Simulation summary

We ran r²SCAN+rVV10 on a SrN₂O₆ (100)/NaLuS₂ (10-14) junction and found that its work of separation per unit area is 0.456 J/m2, its closest atomic contact across the interface is 2.33 Å and its interface dipole is 0.311 eV.

When the Pb (111)–Ta₂C (01−12) (anti-CdI2 type) interface is calculated with r²SCAN+rVV10, the interface separation energy is 2.31 J/m2, the Wad (capped at 2γ_metal) is 0.931 J/m2, the contact angle is 0 deg and the interface distance d_int is 1.97 Å.

We ran r²SCAN+rVV10 on a Ge (100)/PbSe (100) junction and found that its work of separation per unit area is 0.776 J/m2, its closest atomic contact across the interface is 2.44 Å and its interface dipole is 0.158 eV.

When P4/mmm NbIr(110) on I4/mcm Mo2B(001) is calculated with r²SCAN+rVV10, the work of separation per unit area is 6.32 J/m2, the closest atomic contact across the interface is 2.65 Å and the contact potential difference is -0.442 eV.

We ran r²SCAN+rVV10 on C2/c LaNbO4(110) on P-3m1 SrZn2P2(10-11), fit 2 and found that its work of separation per unit area is 0.726 J/m2, its closest atomic contact across the interface is 2.09 Å and its interface dipole is -1.91 eV.

When Fm-3m Mg2Si(110) on Fd-3m Si(110), fit 3 is calculated with r²SCAN+rVV10, the work of separation per unit area is 2.01 J/m2, the closest atomic contact across the interface is 2.40 Å and the interface dipole is -1.16 eV.

We ran r²SCAN+rVV10 on Fm-3m Pt(111) on P-3m1 CaMg2Bi2(0001) (remark: this method failed a lab check: work of separation) and found that its work of separation per unit area is 2.22 J/m2.

When a MnTiO₃ (0001)/PbSe (111) junction is calculated with r²SCAN+rVV10, the work of separation per unit area is 0.735 J/m2, the closest atomic contact across the interface is 2.55 Å and the interface dipole is -0.739 eV.